Within r²SCAN+rVV10 shifted to the HSE06 gap, tetragonal Tl₄TeCl₂ (I-42d) is found to have a long-wavelength index of refraction of 2.84, an ε_∞ of 8.08, a refractive index at 589 nm of 3.36, a long-wavelength birefringence of 0.134, a birefringence value (Δn) at λ = 589 nm of 0.208 and a photon energy hν at the 1 per micron onset of direct absorption of 1.80 eV.
MnGe2O6 (P42/mnm) was studied in r²SCAN+U shifted to the HSE06 gap, where its long-wavelength index of refraction equals 2.23, its ε_∞ equals 4.98, its refractive index at 589 nm equals 2.33, its long-wavelength birefringence equals 0.142, its birefringence value (Δn) at λ = 589 nm equals 0.148 and its photon energy hν at the 1 per micron onset of direct absorption equals 3.43 eV.
monoclinic Ag₂PdF₅ (C2/c) was studied in r²SCAN shifted to the HSE06 gap, where its long-wavelength index of refraction equals 2.01, its ε_∞ equals 4.05, its refractive index at 589 nm equals 2.22, its long-wavelength birefringence equals 0.330, its birefringence value (Δn) at λ = 589 nm equals 0.636 and its ν_d equals 4.4.
Within r²SCAN shifted to the HSE06 gap, tetragonal TlCuMnSe₂ (I-4m2) is found to have a long-wavelength index of refraction of 2.93, an ε_∞ of 8.60, a refractive index at 589 nm of 3.54, a long-wavelength birefringence of 0.074, a birefringence value (Δn) at λ = 589 nm of 0.145 and a photon energy hν at the 1 per micron onset of direct absorption of 2.04 eV.
Within r²SCAN+U shifted to the HSE06 gap, monoclinic KFeB₄O₆F₃ (P2₁/c) is found to have a long-wavelength index of refraction of 1.57, an ε_∞ of 2.48, a refractive index at 589 nm of 1.58, a long-wavelength birefringence of 0.030, a birefringence value (Δn) at λ = 589 nm of 0.031 and a ν_d of 83.
Within r²SCAN+U shifted to the HSE06 gap, triclinic PuVF₆ (P-1) is found to have a long-wavelength index of refraction of 1.62, an ε_∞ of 2.64, a refractive index at 589 nm of 1.66, a long-wavelength birefringence of 0.117, a birefringence value (Δn) at λ = 589 nm of 0.164 and a photon energy hν at the 1 per micron onset of direct absorption of 2.75 eV.
TlYZnS3 (Cmcm) was studied in r²SCAN shifted to the HSE06 gap, where its long-wavelength index of refraction equals 2.43, its ε_∞ equals 5.89, its refractive index at 589 nm equals 2.57, its long-wavelength birefringence equals 0.041, its birefringence value (Δn) at λ = 589 nm equals 0.043 and its ν_d equals 14.
orthorhombic Ac₃FeO₆ (Cmc2₁) was studied in r²SCAN+U shifted to the HSE06 gap, where its long-wavelength index of refraction equals 1.96, its ε_∞ equals 3.83, its refractive index at 589 nm equals 2.00, its long-wavelength birefringence equals 0.018, its birefringence value (Δn) at λ = 589 nm equals 0.021 and its ν_d equals 34.
Within r²SCAN shifted to the HSE06 gap, BaAg2S2 (P-3m1) is found to have a long-wavelength index of refraction of 2.47, an ε_∞ of 6.10, a refractive index at 589 nm of 2.76, a long-wavelength birefringence of 0.005, a birefringence value (Δn) at λ = 589 nm of 0.017 and a photon energy hν at the 1 per micron onset of direct absorption of 2.01 eV.
Within r²SCAN+rVV10 shifted to the HSE06 gap, SbXeF7 (P21/c) is found to have a long-wavelength index of refraction of 1.54, an ε_∞ of 2.38, a refractive index at 589 nm of 1.56, a long-wavelength birefringence of 0.198, a birefringence value (Δn) at λ = 589 nm of 0.215 and a ν_d of 43.
monoclinic Bi₆TiV₂O₁₆ (C2) was studied in r²SCAN shifted to the HSE06 gap, where its long-wavelength index of refraction equals 2.29, its ε_∞ equals 5.23, its refractive index at 589 nm equals 2.37, its long-wavelength birefringence equals 0.073, its birefringence value (Δn) at λ = 589 nm equals 0.082 and its ν_d equals 20.
Within r²SCAN shifted to the HSE06 gap + SOC, tetragonal Ca₈AuSb₅ (I-4) is found to have a long-wavelength index of refraction of 3.42, an ε_∞ of 11.7, a refractive index at 589 nm of 3.79, a long-wavelength birefringence of 0.121, a birefringence value (Δn) at λ = 589 nm of 0.238 and a photon energy hν at the 1 per micron onset of direct absorption of 1.08 eV.
Within r²SCAN+rVV10 shifted to the HSE06 gap, tetragonal Ba₂Ca₂BiSbO (I4mm) is found to have a long-wavelength index of refraction of 2.91, an ε_∞ of 8.44, a refractive index at 589 nm of 3.21, a long-wavelength birefringence of 0.236, a birefringence value (Δn) at λ = 589 nm of 0.117 and a photon energy hν at the 1 per micron onset of direct absorption of 0.90 eV.
trigonal Cs₃Ag₂ScCl₈ (P-3m1) was studied in r²SCAN+rVV10 shifted to the HSE06 gap, where its long-wavelength index of refraction equals 1.73, its ε_∞ equals 2.99, its refractive index at 589 nm equals 1.76, its long-wavelength birefringence equals 0.052, its birefringence value (Δn) at λ = 589 nm equals 0.057 and its ν_d equals 32.
Within r²SCAN shifted to the HSE06 gap, tetragonal ordered Mg₀.₅Cd₀.₅Ga₂S₄ (P-4) is found to have a long-wavelength index of refraction of 2.26, an ε_∞ of 5.11, a refractive index at 589 nm of 2.36, a long-wavelength birefringence of 0.003, a birefringence value (Δn) at λ = 589 nm of 0.000 and a ν_d of 18.
trigonal CsFeMo₂O₈ (P-3m1) was studied in r²SCAN+U shifted to the HSE06 gap, where its long-wavelength index of refraction equals 1.87, its ε_∞ equals 3.50, its refractive index at 589 nm equals 1.93, its long-wavelength birefringence equals 0.009, its birefringence value (Δn) at λ = 589 nm equals 0.005 and its ν_d equals 21.
Within r²SCAN shifted to the HSE06 gap + SOC, monoclinic LiTl₃Te₂S₆ (C2/m) is found to have a long-wavelength index of refraction of 4.19, an ε_∞ of 17.5, a refractive index at 589 nm of 4.85, a long-wavelength birefringence of 0.367, a birefringence value (Δn) at λ = 589 nm of 0.350 and a photon energy hν at the 1 per micron onset of direct absorption of 0.89 eV.
Within r²SCAN shifted to the HSE06 gap + SOC, monoclinic Na₃YSc₂Te₆ (C2/m) is found to have a long-wavelength index of refraction of 2.69, an ε_∞ of 7.25, a refractive index at 589 nm of 3.28, a long-wavelength birefringence of 0.239, a birefringence value (Δn) at λ = 589 nm of 0.655 and a photon energy hν at the 1 per micron onset of direct absorption of 2.03 eV.
monoclinic C₅H₅CdCl₃N₄ (P2₁/c) was studied in r²SCAN+rVV10 shifted to the HSE06 gap, where its long-wavelength index of refraction equals 1.79, its ε_∞ equals 3.21, its refractive index at 589 nm equals 1.83, its long-wavelength birefringence equals 0.253, its birefringence value (Δn) at λ = 589 nm equals 0.280 and its ν_d equals 27.
Within r²SCAN shifted to the HSE06 gap, VRhSn (F-43m) is found to have a long-wavelength index of refraction of 4.91, an ε_∞ of 24.1, a refractive index at 589 nm of 6.33, a photon energy hν at the 1 per micron onset of direct absorption of 1.67 eV, a calculated E_onset − E_g of 0.37 eV and a photon energy hν at the 10 per micron onset of direct absorption of 1.79 eV.
orthorhombic AgSeO₄ (Pnma) was studied in r²SCAN shifted to the HSE06 gap, where its long-wavelength index of refraction equals 2.33, its ε_∞ equals 5.44, its refractive index at 589 nm equals 3.45, its long-wavelength birefringence equals 0.260, its birefringence value (Δn) at λ = 589 nm equals 0.916 and its photon energy hν at the 1 per micron onset of direct absorption equals 2.14 eV.
Within r²SCAN+rVV10 shifted to the HSE06 gap, monoclinic H₂SO₄ (P2₁/c) is found to have a long-wavelength index of refraction of 1.56, an ε_∞ of 2.45, a refractive index at 589 nm of 1.57, a long-wavelength birefringence of 0.062, a birefringence value (Δn) at λ = 589 nm of 0.063 and a ν_d of 90.
Within r²SCAN shifted to the HSE06 gap, Sr6PbO8 (Fm-3m) is found to have a long-wavelength index of refraction of 1.87, an ε_∞ of 3.49, a refractive index at 589 nm of 1.93, a ν_d of 19, a photon energy hν at the 1 per micron onset of direct absorption of 3.13 eV and a calculated E_onset − E_g of 0.18 eV.
monoclinic Cs₃Y₂NpTe₆ (C2/m) was studied in r²SCAN+rVV10 shifted to the HSE06 gap, where its long-wavelength index of refraction equals 2.43, its ε_∞ equals 5.91, its refractive index at 589 nm equals 2.79, its long-wavelength birefringence equals 0.153, its birefringence value (Δn) at λ = 589 nm equals 0.439 and its photon energy hν at the 1 per micron onset of direct absorption equals 2.11 eV.
Within r²SCAN shifted to the HSE06 gap, orthorhombic SrHAsO₄·H₂O (Pbca) is found to have a long-wavelength index of refraction of 1.64, an ε_∞ of 2.69, a refractive index at 589 nm of 1.65, a long-wavelength birefringence of 0.013, a birefringence value (Δn) at λ = 589 nm of 0.014 and a ν_d of 62.
triclinic Cd(C₄H₃N₂Cl)₂(SCN)₂ (P-1) was studied in r²SCAN+rVV10 shifted to the HSE06 gap, where its long-wavelength index of refraction equals 1.81, its ε_∞ equals 3.28, its refractive index at 589 nm equals 1.86, its long-wavelength birefringence equals 0.472, its birefringence value (Δn) at λ = 589 nm equals 0.522 and its ν_d equals 22.
Within r²SCAN shifted to the HSE06 gap, trigonal CaTaAsO₆ (P-31c) is found to have a long-wavelength index of refraction of 1.92, an ε_∞ of 3.68, a refractive index at 589 nm of 1.95, a long-wavelength birefringence of 0.131, a birefringence value (Δn) at λ = 589 nm of 0.143 and a ν_d of 37.
BaMg2MnTe4 (Cmcm) was studied in r²SCAN+rVV10 shifted to the HSE06 gap, where its long-wavelength index of refraction equals 2.75, its ε_∞ equals 7.57, its refractive index at 589 nm equals 3.19, its long-wavelength birefringence equals 0.055, its birefringence value (Δn) at λ = 589 nm equals 0.087 and its photon energy hν at the 1 per micron onset of direct absorption equals 2.13 eV.
Within r²SCAN+rVV10 shifted to the HSE06 gap, orthorhombic MnSn₂Te₃ (Pnma) is found to have a long-wavelength index of refraction of 3.82, an ε_∞ of 14.6, a refractive index at 589 nm of 5.08, a long-wavelength birefringence of 0.421, a birefringence value (Δn) at λ = 589 nm of 1.249 and a photon energy hν at the 1 per micron onset of direct absorption of 1.15 eV.
Within r²SCAN+rVV10 shifted to the HSE06 gap, orthorhombic KAgUS₃ (Cmcm) is found to have a long-wavelength index of refraction of 2.32, an ε_∞ of 5.39, a refractive index at 589 nm of 2.51, a long-wavelength birefringence of 0.294, a birefringence value (Δn) at λ = 589 nm of 0.465 and a photon energy hν at the 1 per micron onset of direct absorption of 2.45 eV.
Within r²SCAN+rVV10 shifted to the HSE06 gap, C3H3N7O3 (P-1) is found to have a long-wavelength index of refraction of 1.77, an ε_∞ of 3.14, a refractive index at 589 nm of 1.81, a long-wavelength birefringence of 0.345, a birefringence value (Δn) at λ = 589 nm of 0.386 and a ν_d of 26.
C20H16MnN6O10 (P-1) was studied in r²SCAN+rVV10 shifted to the HSE06 gap, where its long-wavelength index of refraction equals 1.76, its ε_∞ equals 3.11, its refractive index at 589 nm equals 1.80, its long-wavelength birefringence equals 0.424, its birefringence value (Δn) at λ = 589 nm equals 0.469 and its ν_d equals 27.